Calculated properties

With DFT (r2SCAN), we obtain for hydrogen at an interfacial interstitial position in the NiGe(010)/Ge(001) contact (0.78×10¹⁴ cm⁻²) (remark: another sort of site lies lower; an idealized interface; this method failed its lab check) a segregation energy (from the interior of Ge) of -1.24 eV and a segregation energy (from the interior of NiGe) of -0.48 eV. With r²SCAN+rVV10 with HSE06 band edges, we obtain for Fm-3m Co2MnSi(110) on Fd-3m La2Hf2O7(110) (remark: this method failed a lab check: a barrier's change between two metals on one substrate) an electron barrier of 2.66 eV and a hole barrier of 3.25 eV.